DFT results

r2SCAN+SOC gives the (110) surface of SrAu2Ge2 in P4/nmm (8.9 Å film) a work function φ of 3.9 eV.
r2SCAN+D3(BJ) gives Sb6S4Te5 in #8 a theoretical minimum direct band gap of 0.592 eV.
r²SCAN predicts that substitutional lutetium on the scandium site (LuSc) (site 3 of 4) in Sc5Ga3 in #12 (substitution level 1/20) has a substitution energy E_sub of 0.0 eV.
rVV10 predicts that a neutral missing tellurium atom (VTe) in ZrTiSe3Te in #156 (periodic cell with 54 atoms) has a near-Fermi-level density of states (DOS, window half-width ≈ 0.4 eV) of 0.433 states/eV per atom.
optPBE-vdW gives La3AlN in R-3m a near-Fermi-level density of states (DOS, window half-width ≈ 0.4 eV) of 0.598 states/eV per atom.
r²SCAN gives substitutional gallium on the germanium site (GaGe) in TiGeO4 in #109 (substitution level 1/8) a theoretical maximum bandgap in the neighbourhood of the Fermi energy of 1.946 eV and a theoretical ε(lowest unoccupied) − ε(highest occupied) of 0.000 eV.
PET-OMAD-S+D3(BJ) (machine-learned potential) gives the (100) facet of Cs2AuBr7 in #139 (4.0 Å thick film) a specific surface energy of 0.2 J m⁻².
LDA predicts that a two-dimensional crystal of MnRhCl6 in #5 (2 ML) (remark: doubtful: the gap is so narrow that the bands may be crossed or inverted) has a theoretical electronic band gap of 0.1 eV.
PBEsol gives BaPbZr2O6 in #146 an electron band mass of 1.02 mₑ.
rVV10 gives a neutral missing sulfur atom (VS) (site 3 of 3) in MgPb4S5 in #71 (30-atom host supercell, chemical potentials taken from the elemental phases) (remark: doubtful: it includes the strain energy of another functional's geometry) an energy of formation of 2.1 eV.
LDA predicts that the (0001) facet of Cu3Si in #194 (8.1 Å thick film) (remark: doubtful) has a work function φ of 5.1 eV.
HSE03 predicts that the (10-11) surface of La4Zn2In in R-3m (8.9 Å film) has a work function φ of 2.8 eV.